[RPBE] silicon dangling bond with three oxygen back bonds near the interface between SiO2 and Si(001) (model 3), 3.6 Å into the amorphous SiO2 from interface 2, total charge 0, reaction: Si• + H2O → Si-OH + H (remark: one path at one site in one model; the bonds that change differ from those named; the products have a lower arrangement; not checked against measurements): energy of the final state with respect to the neutral dangling bond plus free H2O = -0.10 eV
[LC-ωPBE] Ge dangling bond with mixed back-bonding (two Si, one Ge) near SiO2-covered relaxed Si0.25Ge0.75(001), 0.9 Å into the Si0.25Ge0.75 from interface 1, total charge 0, reaction: Ge• + H2O → Ge-OH + H (remark: one path at one site in one model; the released atom ends up bonded, not free; the products have a lower arrangement; not checked against measurements): energy of the final state with respect to the neutral dangling bond plus free H2O = 0.69 eV